Simulation summary

BaNiSn<sub>2</sub>Ge [I4mm], constrained to the SrNiSn<sub>2</sub>Ge lattice / DFT-PBEsol / theoretical band-gap energy 0.0 eV